Calculated properties

compound & symmetry & functional & mean free path of electrons at 300 K [nm] \\
\hline
Zr$_{2}$Cu & I4/mmm & phonons alone in r2SCAN, at 300 K & 5.7 \\